Simulation summary

Within LAK on r2SCAN geometries, an O atom (bonded to 2 In and 2 Zn; 3.15 Å from the defect) at interstitial H (charge -1; as H on metal; nearest metals Zn at 1.6 Å, Zn at 1.7 Å, In at 2.6 Å, In at 2.7 Å and In at 3.5 Å) in amorphous indium gallium zinc oxide with an atomic ratio of In:Ga:Zn = 3:1:1 (remark: such values missed their lab check; a learned potential made the glass; usually not the lowest form at this charge; includes a lasting rearrangement of the glass; the sign means little, as η is near 1) is found to have a ¹⁷O quadrupolar coupling constant C_Q of 1.98 MHz.